Simulation summary

compound	symmetry	system	theory	remark	result
gamma-InSe	R3m	As on Se's site, on the 3a site with 3 In neighbours at a mean 2.65 Å, with the pure elements as reservoirs	r²SCAN+rVV10 with HSE06 band edges	not checked against measurements	E$_{form}$ (E$_F$ at midgap) 1.41 eV; most stable charge state with the Fermi level at midgap -1 e
Al$_7$BN$_8$	Cm, No. 8	Ge at the Al position, chemically ordered alloy, 4b position with a first shell of 4 N at a mean radius of 1.88 Å, each μ fixed at its elemental-phase value	r²SCAN with HSE06 band edges	a lower state may be missing; not checked against measurements	E$_{form}$ (E$_F$ at midgap) 2.78 eV; most stable charge state with the Fermi level at midgap 1 e
monoclinic ZrO$_2$	P2$_1$/c, No. 14	Re at the Zr position, using elemental reference phases for the atomic chemical potentials	r²SCAN with HSE06 band edges	not checked against measurements	E$_{form}$ (E$_F$ at midgap) 7.27 eV; most stable charge state with the Fermi level at midgap 1 e
YAG (Y$_3$Al$_5$O$_{12}$)	Ia$\bar{3}$d, No. 230	S at the O position, using elemental reference phases for the atomic chemical potentials	HSE	not checked against measurements	E$_{form}$ (E$_F$ at midgap) 5.07 eV; most stable charge state with the Fermi level at midgap 0.00 e; defect formation energy of the +4 charge state for E$_F$ at the valence band edge -2.40 eV; defect formation energy of the +2 charge state for E$_F$ at the valence band edge 1.22 eV; defect formation energy of the 0 charge state for E$_F$ at the valence band edge 5.07 eV
zinc-blende SiC	-	Ta at the C position, using elemental reference phases for the atomic chemical potentials	r²SCAN with HSE06 band edges	not converged with the cell's size; not checked against measurements	E$_{form}$ (E$_F$ at midgap) 8.09 eV; most stable charge state with the Fermi level at midgap 1 e
tungstenite (WS$_2$)	P6$_3$/mmc, No. 194	Si at the S position, using elemental reference phases for the atomic chemical potentials	r²SCAN+rVV10 with HSE06 band edges	not checked against measurements	E$_{form}$ (E$_F$ at midgap) 3.35 eV; most stable charge state with the Fermi level at midgap -1 e
cubic BAs	F$\bar{4}$3m, No. 216	In at the B position, using elemental reference phases for the atomic chemical potentials	r²SCAN with HSE06 band edges	not converged with the cell's size; not checked against measurements	E$_{form}$ (E$_F$ at midgap) 3.05 eV; most stable charge state with the Fermi level at midgap 0.00 e
alpha-Si$_3$N$_4$	-	interstitial Ag, using elemental reference phases for the atomic chemical potentials	HSE	a lower state may be missing; not checked against measurements	E$_{form}$ (E$_F$ at midgap) 2.64 eV; most stable charge state with the Fermi level at midgap 1 e; defect formation energy of the +1 charge state for E$_F$ at the valence band edge -0.43 eV; defect formation energy of the 0 charge state for E$_F$ at the valence band edge 4.46 eV; defect formation energy of the -1 charge state for E$_F$ at the valence band edge 9.40 eV